Computed values

compound & space group & case & method & remark & total magnetic moment per atom [μB/atom] \\
\hline
orthorhombic Co3PtSi4 & No. 38 & +1.5% biaxial strain in the (010) plane, other dimensions held & GGA-PBE & - & 0.21 \\
half-Heusler copper manganese antimonide & - & on the lattice of MnPtSb & r²SCAN & - & 1.60 \\
V3Al & Pm-3n & spins ferromagnetic & GGA-PBEsol & - & 0.00 \\
NiFe2 & Fm-3m & - & GGA-PBE & - & 2.16 \\
rhombohedral AuCuO2 & No. 166 & - & GGA-PBEsol & doubtful: the run may have ended in a false, metastable or unconverged electronic or spin state & 0.00 \\
rhombohedral AuBiCr2O6 & No. 146 & - & r²SCAN & - & 0.40 \\
calcite-type FeBO3 & R-3c & +1.6% uniaxial strain along [0001], other dimensions held & DFT-LDA & not the ground state & 0.98 \\
hexagonal InSe2Te2V & No. 187 & - & optB88-vdW & - & 0.20 \\
monoclinic Cr2KNaSe4 & No. 12 & spins alternating (001) planes & vdW-DF-cx & - & 0.00 \\
tetragonal CaO6Ru2Sr & No. 121 & - & LAK & - & 0.40 \\
orthorhombic manganese disulfide & No. 58 & +1.5% uniaxial strain along [100], other dimensions held & AM05 & - & 0.00 \\
trigonal AlC2V & No. 156 & -1% uniaxial strain along [0001] & GGA-PBEsol & - & 0.02 \\
monoclinic CrMo2N4Nb & No. 10 & +1.5% biaxial strain in the (100) plane & DFT-LDA & - & 0.00 \\
tetragonal CoFe2Ni2Pt5 & No. 99 & +1% biaxial strain in the (100) plane & DFT-LDA & - & 1.06 \\
monoclinic FeO6Sn2W & No. 12 & - & PBE+U & - & 0.00 \\
Mn5Se8 & C2/m & - & RPBE & - & 0.18 \\